DFT results

compound & symmetry & case & method & result \\
\hline
B8 beryllium telluride & - & under an applied pressure of 20 GPa & PBEsol & DOS near E_F (about ±0.2 eV) 0.157 states/eV per atom; average electron speed at the Fermi level 7.122 10⁵ m/s \\
Hf2B3 & Cmcm & - & r2SCAN+rVV10 & DOS near E_F (about ±0.2 eV) 0.263 states/eV per atom \\
Pd4Cu3Sn2 & C2/m & +2% biaxial strain in the (100) plane, other dimensions held & r2SCAN+D3(BJ)-ATM & DOS near E_F (about ±0.2 eV) 0.278 states/eV per atom; energy relative to the unstrained structure 12.57 meV per atom; avg. in-plane stress (+ = tension) 6.483 GPa \\
Pd3Sb4 & C2/m & under an applied pressure of 7.5 GPa & r2SCAN & DOS near E_F (about ±0.2 eV) 0.388 states/eV per atom \\